Computed values

| formula | space group | method | plasma frequency anisotropy ωp,mid/ωp,max along the principal axes | solar absorptance of a flat surface [%] | T_vis (daylight, 10 nm thick film) [%] | −Re(ε)/Im(ε) at a wavelength of 633 nm | spectral reflectance at 633 nm [%] | difference in reflectivity between polarization directions at a wavelength of 633 nm [points] |
|---|---|---|---|---|---|---|---|---|
| Ca2Cu3Ga6 | R-3c | r2SCAN | 0.75 | 37 | 13 | 0.09 | 64 | 3 |